Computed values

the reaction Ru(EtCp)2* + O* → Ru(cyclo[C(CH2CH3)CCHCHCH])(EtCp)* + OH* on Ru(10-15); harmonic transition-state theory on rev-vdW-DF2 (remark: this method missed its lab check on barriers); log10 of the forward rate constant in s⁻¹ (200 °C, per site at unit coverages): -1.0; log10 of the forward rate constant in s⁻¹ (300 °C, per site at unit coverages): 1.2; log10 of the forward rate constant in s⁻¹ (400 °C, per site at unit coverages): 2.8; log10 of the backward rate constant in s⁻¹ (300 °C, per site at unit coverages): -15.0
elementary step Al(CH₃)₂Cl* + * → Al(CH₃)Cl* + CH₃* on Mo(111); harmonic transition-state theory on optB88-vdW//rev-vdW-DF2 (remark: the same calculation in rev-vdW-DF2 missed its lab check on barriers); log10 of the forward rate constant in s⁻¹ (200 °C): 7.0; log10 of the forward rate constant in s⁻¹ (300 °C): 7.9; log10 of the forward rate constant in s⁻¹ (400 °C): 8.5; log10 of the backward rate constant in s⁻¹ (300 °C, per site at unit coverages): 8.5; log10 of the reaction probability per collision from the gas (300 °C): 0.0